DFT results

(101) surface of α-cristobalite SiO$_2$ with 4.9 Q³ silanols/nm², band of the O-H stretch of OH bonded to Zn (one mode per cell) at the reacting site before the step Zn-O-H* + HfCl4 → Zn-O-HfCl3* + HCl (earlier: ZnMe2 binds at O-H and loses Me as CH4, then H2O replaces the grafted group's Me with OH, releasing CH4), 1.6 nm² cell by r2SCAN+rVV10 (remark: not checked against measurements) -> infrared intensity (per cell, field normal to the surface) 4.1 km/mol